Computed values

Hf4CoAg(110) surface (#123), 4.5 Å film | GGA-PBEsol | ⟨dNN⟩: 2.611 angstrom | z_max − z_min of the slab's atomic positions: 2.140 angstrom | shortest interatomic contact: 2.439 angstrom